{"formula": "Ti diffusion along the bcc W Σ3[1-10](111) STGB", "xc": "r2SCAN", "remark": "this method missed its lab check", "migration barrier of the Ti_W–V_W complex in the [1-10] direction [eV]": 1.95, "migration barrier of the Ti_W–V_W complex in the [11-2] direction [eV]": 1.95, "titanium interstitial or interstitialcy migration barrier in the [1-10] direction [eV]": 1.67, "titanium interstitial or interstitialcy migration barrier in the [11-2] direction [eV]": 1.67}